crystal	system	functional	remark	E$_{a}$ relative to separately adsorbed reactants [eV]
reaction CoCp(CO)2* + O* → Co(cyclo[CCHCHCHCH])(CO)2* + OH* on Co(0001)	-	r2SCAN+rVV10//rev-vdW-DF2	the same calculation in rev-vdW-DF2 missed its lab check; its magnetic state may differ from rev-vdW-DF2's	1.07
reaction Mo(N(CH3)2)* + H* → Mo* + HN(CH3)2* on Si-terminated tetragonal MoSi2(112)	-	rev-vdW-DF2	this method missed its lab check; the saddle is only one stage's, and another may be higher; DFT didn't follow the whole path	1.49
reaction Ir(hfac)* + H* → Ir* + Hhfac* on Ir(211)	Hhfac: hexafluoroacetylacetone (enol), hfac: hexafluoroacetylacetonate	optB88-vdW//rev-vdW-DF2	the same calculation in rev-vdW-DF2 missed its lab check; the saddle is only one stage's, and another may be higher; DFT didn't follow the whole path	1.55
the reaction Al(N(CH3)2)* + H* → Al* + HN(CH3)2* on Al/Ni-terminated NiAl(110)	-	r2SCAN+rVV10//rev-vdW-DF2	the same calculation in rev-vdW-DF2 missed its lab check; the saddle is only one stage's, and another may be higher; DFT didn't follow the whole path	1.53
the reaction NH3* + F* → NH2* + HF* on Mo(110)	-	rev-vdW-DF2	this method missed its lab check	0.96
reaction Ru(tmm)(CO)3* + O* → Ru(CH2C(CH)CH2)(CO)3* + OH* on Ru(10-15)	tmm: trimethylenemethane	optB88-vdW//rev-vdW-DF2	the same calculation in rev-vdW-DF2 missed its lab check; a lower path, on which other bonds change too, may exist; only an estimate, as no saddle converged	1.80
the reaction Co(Me-amd)* + H* → Co* + HMe-amd* on Si-terminated CoSi2(111)	HMe-amd: N,N'-dimethylacetamidine, Me-amd: N,N'-dimethylacetamidinate	rev-vdW-DF2	this method missed its lab check; only an estimate, as no saddle converged	1.03
surface reaction Al(C$_{2}$H$_{5}$)$_{3}$I_ads + Cu_ads → Al(C$_{2}$H$_{5}$)$_{2}$I_ads + Cu(C$_{2}$H$_{5}$)_ads on Al-terminated θ-CuAl$_{2}$(001)	-	optB88-vdW//rev-vdW-DF2	the same calculation in rev-vdW-DF2 missed its lab check; the surface itself rearranges; the saddle is only one stage's, and another may be higher; DFT didn't follow the whole path; further bonds break past the saddle	0.76
elementary step H$_{2}$* + F* → HF* + H* on TaSi$_{2}$(10$\bar{1}$2) with Si termination	-	rev-vdW-DF2	this method missed its lab check; DFT didn't follow the whole path	1.07
reaction Al(CH$_{3}$)$_{2}$Cl* + ScCl$_{3}$* → Al(CH$_{3}$)$_{2}$Cl$_{2}$* + ScCl$_{2}$* on the Al/Sc-terminated Al$_{3}$Sc(111) surface	-	RPBE//rev-vdW-DF2	only an estimate, as no saddle converged	1.01
Rh(111) surface reaction Rh(acac)3* + O* → Rh(CH$_{3}$C(O)CHC(CH$_{2}$)O)(acac)2* + OH*	acac: acetylacetonate	optB88-vdW//rev-vdW-DF2	the same calculation in rev-vdW-DF2 missed its lab check; the barrier may be too low, as DFT didn't follow the whole path	1.04
elementary step HCOOH* + Cl* → HCOO* + HCl* on Ni(111)	-	r2SCAN+rVV10//rev-vdW-DF2	the same calculation in rev-vdW-DF2 missed its lab check; only an estimate, as no saddle converged	0.98
the reaction W(OH)F4* + H* → WF4* + H2O* on Si-terminated tetragonal WSi2(112)	-	optB88-vdW//rev-vdW-DF2	the same calculation in rev-vdW-DF2 missed its lab check; only an estimate, as no saddle converged	2.38
AlH(CH$_{3}$)$_{2}$I* + TaI$_{4}$* → Al(CH$_{3}$)$_{2}$I* + TaHI$_{4}$* step on the (110) surface of Al$_{3}$Ta with Al termination	-	RPBE//rev-vdW-DF2	close to its periodic image, so may depend on the cell's size; only an estimate, as no saddle converged; further bonds break past the saddle	1.79
Langmuir–Hinshelwood step cyclo[CH$_{2}$CHCHCHCHCHCHCH](a) + O(a) → cyclo[CHCHCHCHCHCHCHCH](a) + OH(a) over Cu(111)	-	optB88-vdW//rev-vdW-DF2	the same calculation in rev-vdW-DF2 missed its lab check	0.48
reaction HCl* + O* → OH* + Cl* on Ru/Si-terminated CsCl-type RuSi(110)	-	RPBE//rev-vdW-DF2	-	0.09
the reaction Ti(NH)Br3* + H* → Ti(NH)Br2* + HBr* on N/Ti-terminated TiN(100)	-	rev-vdW-DF2	this method missed its lab check; freeing the products takes more than this barrier; a reactant or product has no intact minimum	1.79
reaction of adsorbed N$_{2}$H$_{4}$ with adsorbed O to produce adsorbed NH$_{2}$NH and OH on the Mo/N-terminated (001) surface of β-Mo$_{2}$N	-	RPBE//rev-vdW-DF2	a lower minimum lies just before the saddle; the top lies below the separated reactants or products	-0.09
the reaction SiH4* + I* → SiH3* + HI* on Si-terminated Mo3Si(110)	-	rev-vdW-DF2	this method missed its lab check	1.64
RuCl(CO)$_{3}$* + AlH$_{3}$Cl* → RuHCl(CO)$_{3}$* + AlH$_{2}$Cl* step on the (100) surface of RuAl with Al termination	-	r2SCAN+rVV10//rev-vdW-DF2	the same calculation in rev-vdW-DF2 missed its lab check; only an estimate, as no saddle converged	1.25
NH$_{3}$(a) + I(a) → NH$_{2}$(a) + HI(a) on Al$_{3}$Ti(110) (Al-terminated)	-	r2SCAN+rVV10//rev-vdW-DF2	the same calculation in rev-vdW-DF2 missed its lab check; a lower minimum lies just before the saddle	1.58
reaction N(CH$_{3}$)$_{2}$* + N$_{2}$H$_{4}$* → HN(CH$_{3}$)$_{2}$* + NH$_{2}$NH* on the Hf/N-terminated HfN(100) surface	-	r2SCAN+rVV10//rev-vdW-DF2	the same calculation in rev-vdW-DF2 missed its lab check; the program warned about an electronic state; a lower minimum lies just before the saddle; the top lies below the separated reactants or products	-0.31
reaction NbH3Cp2* + H* → NbH3(Cp)* + CpH* on Si-terminated NbSi2(10-12)	-	RPBE//rev-vdW-DF2	the saddle is only one stage's, and another may be higher; the barrier may be far too high, as the path may not begin at the reactant's lowest pose; DFT didn't follow the whole path	1.97
SiH$_{4}$* + Cl* → SiH$_{3}$* + HCl* on the Si-terminated TiSi(210) surface (b < c < a)	-	optB88-vdW//rev-vdW-DF2	the same calculation in rev-vdW-DF2 missed its lab check; only an estimate, as no saddle converged	1.39
AlH(CH$_{3}$)$_{2}$Br* + TiBr$_{3}$* -> Al(CH$_{3}$)$_{2}$Br* + TiHBr$_{3}$* on γ-TiAl(110) with Al termination	-	RPBE//rev-vdW-DF2	a bond is so stretched that an adsorbate may be little more than its pieces; may include the slab's own magnetism; close to its periodic image, so may depend on the cell's size; the barrier may be far too high, as the path may not begin at the reactant's lowest pose; only an estimate, as no saddle converged	0.78